Computed values

tetragonal SrGa$_{6}$ intermetallic in P4/mmm, point defect H$_\text{i}^{0}$, simulation box of 28 atoms / r2SCAN+SOC / average DOS within approximately ±0.4 eV of the Fermi level: 0.282 states/eV per atom
hexagonal lanthanum zinc germanide La$_{2}$Zn$_{6}$Ge$_{3}$ in P$\bar{6}$2m, point defect In$_\text{Zn}$ (7-fold site), substitution level 1/18 / DFT (LDA) / average DOS within approximately ±0.4 eV of the Fermi level: 0.227 states/eV per atom
Mg3Y3Zn2Al in P31m, neutral Zn vacancy, 27-atom cell / r2SCAN+SOC / average DOS within approximately ±0.4 eV of the Fermi level: 0.655 states/eV per atom
orthorhombic nickel zinc mercury germanide Ni$_{8}$ZnHg$_{5}$Ge$_{2}$ in Amm2 / DFT-PBEsol / average DOS within approximately ±0.4 eV of the Fermi level: 0.627 states/eV per atom
Ta2Mo3 in P4/mmm / hybrid DFT (HSE06) / average DOS within approximately ±0.4 eV of the Fermi level: 0.515 states/eV per atom
monoclinic Y$_{6}$PtTe$_{3}$S$_{2}$ in C2/m, point defect Br$_\text{Te}$ (site 1 of 2), substitution level 1/12 / mBEEF / average DOS within approximately ±0.4 eV of the Fermi level: 0.412 states/eV per atom
Sc2Rh3Ga in P-3m1 / DFT-PBEsol / average DOS within approximately ±0.4 eV of the Fermi level: 0.292 states/eV per atom / polycrystalline shear modulus in the Voigt-Reuss-Hill approximation: 74.55 GPa / Hill Young's modulus E$_{H}$: 195.5 GPa / elastic stiffness constant C$_{11}$: 270.8 GPa / elastic stiffness constant C$_{12}$: 124.2 GPa / elastic stiffness constant C$_{13}$: 122.2 GPa
monoclinic Sr$_{3}$Au$_{9}$Ag$_{2}$ intermetallic in C2/m / rVV10 / average DOS within approximately ±0.4 eV of the Fermi level: 0.292 states/eV per atom
Fe3Ge in Fm-3m, Re substituting for Fe (next to 4 Fe and 4 Ge), 1 in 24 / DFT-PBEsol / average DOS within approximately ±0.4 eV of the Fermi level: 0.863 states/eV per atom / DOS spin polarization near E$_{F}$: -3.25 % / total spin magnetic moment of the cell: 40.76 Bohr magnetons / largest atomic spin magnetic moment: 2.590 Bohr magnetons
HfRhNi4 in F-43m, Pt substituting for Rh, 1 in 4 / DFT-PBEsol / average DOS within approximately ±0.4 eV of the Fermi level: 1.310 states/eV per atom
ScZr4Se8 in R-3m / GFN1-xTB (tight binding) (remark: doubtful: it relaxed to a cell whose proportions differ from the given one's by over 8%) / average DOS within approximately ±0.4 eV of the Fermi level: 2.985 states/eV per atom
Ti2VCN2 in I4mm, neutral N vacancy (next to 5 Ti and 1 V), 30-atom cell / DFT-PBEsol / average DOS within approximately ±0.4 eV of the Fermi level: 0.461 states/eV per atom
Sc7RuN8 in Fmmm, close pair / hybrid DFT (HSE06) / average DOS within approximately ±0.4 eV of the Fermi level: 0.044 states/eV per atom / DOS spin polarization near E$_{F}$: -87.71 % / total spin magnetic moment of the cell: 2 Bohr magnetons / largest atomic spin magnetic moment: 0.751 Bohr magnetons
tetragonal V$_{3}$Cu$_{2}$ intermetallic in I4/mmm, point defect Pd$_\text{Cu}$, substitution level 1/10 / DFT (r2SCAN) / average DOS within approximately ±0.4 eV of the Fermi level: 0.752 states/eV per atom
monoclinic strontium bismuth arsenide SrBiAs in C2/c, point defect Ba$_\text{Sr}$, substitution level 1/10 / rev-vdW-DF2 (remark: doubtful) / average DOS within approximately ±0.4 eV of the Fermi level: 0.332 states/eV per atom
monoclinic TaRu$_{5}$ intermetallic in C2/c, point defect V$_\text{Ta}^{0}$, simulation box of 36 atoms / hybrid DFT (HSE06) / average DOS within approximately ±0.4 eV of the Fermi level: 0.783 states/eV per atom
cubic titanium iron carbide TiFe$_{3}$C in Pm$\bar{3}$m / hybrid DFT (HSE06) / average DOS within approximately ±0.4 eV of the Fermi level: 0.217 states/eV per atom
orthorhombic ordered Hf$_{0.25}$Ti$_{1.75}$N in Imm2 / DFT (r2SCAN) / average DOS within approximately ±0.4 eV of the Fermi level: 0.461 states/eV per atom
rhombohedral Mg$_{4}$Au$_{2}$Zn intermetallic in R$\bar{3}$m / optB86b-vdW / average DOS within approximately ±0.4 eV of the Fermi level: 0.317 states/eV per atom
monoclinic Ti$_{2}$NbMo$_{3}$ intermetallic in C2, point defect Hf$_\text{Mo}$ (next to 6 Mo, 4 Nb and 4 Ti), substitution level 1/12 / BEEF-vdW / average DOS within approximately ±0.4 eV of the Fermi level: 1.057 states/eV per atom
Heusler MgNi$_{2}$In, point defect Sn$_\text{Mg}$, substitution level 1/8 / DFT (r2SCAN) / average DOS within approximately ±0.4 eV of the Fermi level: 0.564 states/eV per atom
tetragonal Nb$_{3}$Cu$_{2}$ intermetallic in I4/mmm, point defect Hf$_\text{Nb}$ (next to 2 Cu and 12 Nb), substitution level 1/15 / rMS-RPBEl / average DOS within approximately ±0.4 eV of the Fermi level: 0.639 states/eV per atom
AuAgPd2In in Cm / MS1 / average DOS within approximately ±0.4 eV of the Fermi level: 0.463 states/eV per atom
L12 TaRh$_{3}$ / DFT (LDA) / average DOS within approximately ±0.4 eV of the Fermi level: 0.621 states/eV per atom